Simulation summary

Within HSE06, a (001) film of GeO2 (about 9 Å thick) is found to have an ionization potential of 9.30 eV. ordered GaP₀.₅As₀.₅ (1 0 0) (space group Pmn2₁) (7.9 Å thin film) was studied in PBE+D3(BJ), where its ionization potential equals 5.29 eV. tetragonal HfO₂ (1 0 0) (19.5 Å thin film) was studied in PW91, where its ionization potential equals 5.53 eV. A (0 1 0)-oriented surface of lithium silver bromide Li₂AgBr₃ (space group C2/m) (12.0 Å thin film) was studied in PBE0@PBE, where its ionization potential equals 7.39 eV. ordered In₀.₅Ga₀.₅P (112̄0) (space group P3m1) (10.0 Å thin film) was studied in HSE06@PBE, where its ionization potential equals 5.69 eV. Cu1 N2 P1 (1 1 0) (space group I4̄2d) (7.7 Å thin film) was studied in PBE+D3(BJ), where its ionization potential equals 5.61 eV. Al1 As2 Ga3 P2 (0 1 0) (space group Cm) (3.9 Å thin film) was studied in HSE06@PBE, where its ionization potential equals 5.95 eV. A nanosheet of aluminum selenide AlSe (space group C2/m) (2 layers thick) was studied in r2SCAN, where its ionization potential equals 5.20 eV. Within PBEsol, a nanosheet of lead titanium chloride PbTiCl₆ (space group R3) (1 monolayer) (remark: doubtful) is found to have an ionization potential of 7.56 eV. The (001) surface of Sc2InN3 (space group Immm) (9.6 Å film) was studied in LDA, where its ionization potential equals 4.15 eV. A nanosheet of Br3 F3 Sc2 (space group R3) (5 layers thick) was studied in PBE+D3(BJ) (remark: doubtful), where its ionization potential equals 3.36 eV. Cd1 Pb1 Se1 Te1 (112̄0) (space group R3m) (8.5 Å thin film) was studied in r2SCAN+rVV10, where its ionization potential equals 4.99 eV.